Calculated properties

α-Al2O3 (space group R-3c), La on Al's site next to interstitial Cu, charge +3, spin 1, about C1 symmetry, nucleus: O with 1 Cu at 1.91 Å and 4 Al at 1.95 to 2.11 Å, 1.91 Å from the atom with the most spin
functional: DD-PBE0 on HSE06 geometries
isotropic part of the ¹⁷O hyperfine tensor: -20.3 MHz
electron–nuclear dipolar coupling constant T for ¹⁷O (A∥ = A_iso + 2T): -15.5 MHz
eQV_zz/h at the ¹⁷O nucleus: -3.68 MHz
spin-up minus spin-down electron count in the atom's Voronoi cell: 0.162 electrons

amorphous gallium zinc oxide with an atomic Ga:Zn ratio of 5:1, Ga atom (bonded to 5 O; 3.15 Å from the defect) at interstitial H (charge +1; as a hydroxyl; nearest metals Ga at 2.3 Å, Ga at 2.4 Å, Ga at 2.6 Å, Zn at 2.6 Å and Ga at 3.1 Å)
functional: DFT (r2SCAN)
remark: such values missed their lab check; a learned potential made the glass
⁷¹Ga C_Q: -11.8 MHz
EFG asymmetry parameter η: 0.57

pseudomorphic Al₀.₂₅Ga₀.₇₅N/GaN(0001), N atom (bonded to 4 Ga at 1.88 to 1.98 Å; 3.2 Å from the defect's centre; 1.6 Å into the GaN from the interface at the Ga face (0001) of GaN) at an N vacancy with added F (charge +2; 1.6 Å into the GaN from the interface at the Ga face (0001) of GaN) in a stack
functional: PBEsol ΔSCF on HSE06 geometries
remark: atoms' shifts narrowly missed their lab check; one small model of the interface; the alloy is an ordered stand-in
N 1s CLS vs. the mean BE in the defect-free GaN interior: 0.87 eV
initial-state contribution to the N 1s core-level shift relative to the mean line position inside defect-free GaN: 0.89 eV
core-hole relaxation part of the N 1s chemical shift with respect to the mean line inside the defect-free GaN: -0.02 eV

amorphous gallium zinc oxide with an atomic Ga:Zn ratio of 2:1, O atom (neighbours Ga at 1.83 Å (which has 4 O), Ga at 1.88 Å (4 O), Ga at 1.94 Å (3 O); 3.88 Å from the defect) at an O vacancy holding one H (charge -1; as H on metal; the missing O was bonded to 2 Ga and 2 Zn; nearest metals Ga at 1.6 Å, Ga at 2.1 Å, Zn at 2.4 Å, Zn at 3.3 Å and Zn at 3.4 Å)
functional: LAK ΔSCF on r2SCAN geometries
remark: not checked against measurements; a learned potential made the glass; metals trap two of the electrons; includes a lasting rearrangement of the glass; without the cell's charged background, about 0.2 eV higher per unit of positive charge
E_B(O 1s) − ⟨E_B(O 1s, defect-free film)⟩: -0.17 eV

Al(CH3CH(CH2)CH3)2(CH3O) adsorbed on Al-terminated D023-ZrAl3(110)
functional: rev-vdW-DF2
remark: some starts fell apart, so it may be short-lived
minimum Al(ads)-Al(surf) bond distance: 2.62 Å
nearest-neighbour Al_ads–Zr_surf distance: 3.03 Å
nearest-neighbour C_ads–Al_surf distance: 2.25 Å
nearest-neighbour O_ads–Al_surf distance: 1.87 Å
maximum Al–C bond distance in the adsorbate: 2.22 Å
d_max(C-C) within the adsorbate: 1.54 Å

hexagonal zirconium diboride (space group No. 191), Cl bound to the B vacancy, Cl coordination: 3 B + 6 Zr
functional: PBEsol on rescaled r2SCAN geometries
remark: not checked against measurements
vacancy trapping energy of interstitial chlorine neglecting zero-point energy (positive when trapping is favorable): 6.78 eV
vacancy trap binding energy for the chlorine interstitial (attraction positive, r2SCAN ZPVE included): 6.84 eV

reaction 1/2 [ScBr3]2(g) + 5/4 Si2H6(g) → ScSi(s) + 3/2 SiBr2(g) + 15/4 H2(g)
functional: ωB97M-V with measured sublimation enthalpies and rev-vdW-DF2's formation energy of the solid
remark: this method missed its lab check
ΔH(298 K) of reaction: 2.80 eV

gas-phase dissociative electron attachment e⁻ + Mn(OH)(hfac) → Mn(OH)⁻ + hfac, hfac: hexafluoroacetylacetonato
functional: B2GP-PLYP-D3(BJ)//ωB97X-D3(BJ)
remark: not checked against measurements
0 K thermochemical threshold energy: 3.95 eV

Ga replacing As near the interface between an Al₂O₃ overlayer and cation-terminated In₀.₅Ga₀.₅As(001), site 2.6 Å inside In₀.₅Ga₀.₅As from interface 1, where the upper (001) face of In₀.₅Ga₀.₅As, terminated by cations, meets Al₂O₃, with 2 Ga and 2 In nearest neighbours
functional: hybrid DFT (HSE06)
remark: one site in one model; one charge is only metastable; includes a wider rearrangement of the stack; not converged with the cell's size; this method missed its lab check; includes rebonding
vertical charge transition level above the In₀.₅Ga₀.₅As VBM (charge -1 → 0): 0.27 eV
ionic relaxation energy in charge state 0 after a vertical transition from charge state -1: 0.96 eV
total mass-weighted displacement, 0/-1: 12.6 amu^½ Å

low-cristobalite SiO₂(101) with 4.9 single silanol groups per square nanometre, reaction O-Co(C5H5)* + NH3 → O-Co(NH2)* + CpH (co-reactant's ligand exchange; following O-H* + CoCp2 → O-Co(C5H5)* + CpH; the grafted Co is bonded to one O and one OH of the surface), 1.63 nm² surface cell
functional: rev-vdW-DF2//r2SCAN+rVV10
remark: not checked against measurements; the reference surface isn't in its lowest form
energy of desorption of the gaseous product: 1.54 eV

RuO₄/Pd(111), clean surface, not dissociated, surface concentration 0.95E14 cm-2
functional: r2SCAN+rVV10
deformation energy of the surface: 0.06 eV
adsorbate preparation energy: 0.56 eV
interaction energy of the strained adsorbate and surface in the distortion/interaction analysis: -3.17 eV
dispersion component of the adsorption energy from the nonlocal correlation functional: -0.45 eV
ΔZPE_ads: -0.01 eV
highest normal-mode wavenumber of the adsorbate in the harmonic approximation: 936 cm^-1

V_O near the orthorhombic Hf₀.₅Zr₀.₅O₂(100)/amorphous Al₂O₃ interface, interface 1, depth 0.7 Å into a-Al₂O₃, CN(Al) = 2, CN(Hf) = 1
functional: DFT (r2SCAN)
remark: one site in one model; the glass itself may hold the carrier; the same calculation in HSE06 missed its lab check
position of the +1/0 level above the valence-band top of orthorhombic Hf₀.₅Zr₀.₅O₂: 4.04 eV

amorphous multicomponent oxide with In, Ga and Zn cations in a mole ratio of 1:1:2, O atom (bonded to 2 In and 2 Zn; 3.87 Å from the defect) at interstitial H (charge +1; as a hydroxyl; nearest metals Zn at 2.4 Å, Zn at 2.6 Å, Zn at 2.8 Å, Ga at 2.9 Å and In at 3.0 Å)
functional: HSE06 on r2SCAN geometries
remark: such values missed their lab check; a learned potential made the glass; includes a lasting rearrangement of the glass
¹⁷O NMR quadrupolar coupling parameter C_Q: -1.90 MHz

AlF₃ on Al/Ru-terminated RuAl(110)
functional: rev-vdW-DF2
remark: this method missed its lab check
adsorption energy (negative values indicate binding): -1.66 eV
formation energy referenced to solid Al and gas-phase HF and H₂: -5.38 eV

polar Pca2₁ HfO₂ with cation-site fractions of 6.25% Y and 6.25% Ta, (001) film, -2% biaxial strain, Hf₂₈Y₂Ta₂O₆₄ SQS cell, homogeneous polarization switching via Pbcm with O crossing the cation planes
functional: r2SCAN+rVV10
remark: not checked against measurements
ferroelectric switching barrier: 141.4 meV per formula unit
energy offset of the reversed-polarization state from the starting state, without dopant migration: 0.2 meV per formula unit
spontaneous polarisation along c, taken as half the switched charge: 66.9 μC/cm²

O vacancy in amorphous In2O3 (in cells of 150 atoms)
functional: HSE06 (relaxed in HSE06)
remark: a learned potential made the glass; not checked against measurements; the RPA puts such levels lower in energy; leaves out sites that trap nothing; some of its traps are shallow in r2SCAN, and may ionise in a larger cell
std. dev. of the charge-state transition level ε(+2/0) over sites: 0.29 eV
transition energy E(+2/0), standard deviation over sites, after any downhill jump in each charge state: 0.17 eV